We ran PBEsol on the LaMnAs(1 0 0) surface in P4/nmm, no. 129 (10.0 Å thick) and found that its surface energy is 1.09 J/m2.